Computed values

Task: estimate the transition-state theory on rev-vdW-DF2//r2SCAN+rVV10 (no better than guessing on published processes) result for the initial uptake of TaCl5 with no inhibitor on bare W(110) vs. amorphous Si3N4, NH2 and NH densities 4.3 and 4.3 nm⁻² (P_prec = 10 Pa) (remark: this method missed its lab check on sticking probabilities; first steps on ideal surfaces, not a film's selectivity; one patch of a glass that a learned potential made; the slab has a lower form; this approach missed its lab check on selectivity; uptake on W(110) may be too high).
Answer: log10 of the uptake rate on W(110) over that on Si3N4 (250 °C) 0.0, log10 of the uptake rate on W(110) over that on Si3N4 (400 °C) 0.0 and log10 of the uptake rate on W(110) over that on Si3N4 (550 °C) 0.4